Simulation summary

Ag4Hf5V [Cmmm] by r2SCAN -> enthalpy of formation -0.02 eV/atom